Computed values

[rev-vdW-DF2] bare (10-10) surface of GaN, ordered monolayer of the sulfonic acid C4H10O3S (R-SO3H → RSO3* + H*, R = butyl, H* on a surface anion), 4.06 molecules per nm², 2 per cell: number of gauche defects in the tails = 0 per cell, mean number of surface anchoring bonds = 1.5 per molecule, average O–Ga bond length (molecule–surface) = 1.96 Å
[rev-vdW-DF2] bare Ta(110), ordered monolayer of the sulfonic acid C18H38O3S (R-SO3H → RSO3* + ½ H2, R = octadecyl), 4.35 molecules per nm², 1 per cell: number of gauche defects in the tails = 0 per cell, mean number of surface anchoring bonds = 3 per molecule, average O–Ta bond length (molecule–surface) = 2.27 Å
[rev-vdW-DF2] bare (100) surface of TiN, ordered monolayer of the sulfonic acid C10H5F17O3S (R-SO3H → RSO3* + ½ H2, R = 1H,1H,2H,2H-perfluorodecyl), 3.2 molecules per nm², 2 per cell: number of gauche defects in the tails = 0 per cell, mean number of surface anchoring bonds = 2 per molecule, average O–Ti bond length (molecule–surface) = 2.12 Å
[rev-vdW-DF2] WO3(001) (monoclinic, clean surface), ordered monolayer of the phosphonic acid C11H23O3P (R-PO(OH)2 → RPO3H* + H*, R = undec-10-enyl, H* on a surface anion), 3.69 molecules per nm², 2 per cell (remark: protons moved, so the layer isn't quite the equation's product): number of gauche defects in the tails = 0 per cell, mean number of surface anchoring bonds = 1 per molecule, average O–W bond length (molecule–surface) = 2.17 Å